First-principles data

amorphous Ga-Zn mixed oxide with a molar Ga-to-Zn ratio of 5:1, O atom (bonded to 2 Ga and 1 Zn at 1.85 to 1.89 Å), quenched structure 8, no defects; LAK on r²SCAN geometries (remark: such values missed their lab check; a learned potential made the glass); oxygen-17 quadrupolar coupling C_Q 5.82 MHz
amorphous oxide with a metal composition of In:Ga:Zn = 3:2:1, O atom (bonded to 2 Ga and 1 Zn at 1.86 to 1.90 Å), quenched structure 8, no defects; LAK on r²SCAN geometries (remark: such values missed their lab check; a learned potential made the glass); oxygen-17 quadrupolar coupling C_Q 6.00 MHz